DFT results

PBEsol ΔSCF on r2SCAN+rVV10 geometries run on hydroxylated m-ZrO2(001) slab with 7.5 bridge-bonded OH per nm² of surface, O atom (in C5H7O2; bonded to C; accepting 2 H bonds from O) of reacted acetylacetone (enol) (split into C5H7O2 (on Zr) and H (on O)), adsorbed at an areal density of 0.93/nm² (remark: its lab check passed, but had no case like this; other products may be lower) finished: BE(O 1s) relative to E_vac of the surface prior to adsorption (single-line experimental calibration) = 536.14 eV, O 1s relative binding energy (substrate line set to zero) = 1.01 eV
r2SCAN+rVV10 run on monolayer H-MoTe2 on a polar monolayer of α-In2Se3, 2×2 on √3×√3 cells, rotated by 30°, the polar layer strained to fit, the polar layer's dipole away from H-MoTe2, which lies on its sixfold side (remark: not checked against measurements; rough, as the gap is nearly or fully closed) finished: ΔV (vacuum above minus vacuum below) = -0.866 V
PBEsol ΔSCF on r2SCAN+rVV10 geometries run on Cl–Si(100)(2×1) with one Si–Cl bond per dimer atom, Si atom (in SiH2; bonded to 2 H, and to Cl and Si of the surface) of reacted SiH2 (turned into ClH2Si (with Cl from the slab, on Si)), adsorbed at an areal density of 0.85/nm² (remark: its lab check passed, but had no case like this; other products may be lower) finished: BE(Si 2p3/2) relative to E_vac of the surface prior to adsorption (single-line experimental calibration) = 106.09 eV, Si 2p3/2 relative binding energy (substrate line set to zero) = 1.08 eV
PBE0-D3(BJ) on r2SCAN+rVV10 geometries run on amorphous-phase GeSe, reaction Ge-Se + NH3 → Ge-NH2 + H-Se of one molecule with one Ge-Se bond, attack on Ge bonded to 4 Se, cleaving one typical 2.4 Å bond to Se that bridges 2 Ge at 98° (remark: barely checked against measurements; a learned potential made the glass; probably about 0.2 eV too low, to judge by coupled cluster on molecules; a higher saddle may lie on the way) finished: E_TS (vs. free gas + empty glass) = 1.50 eV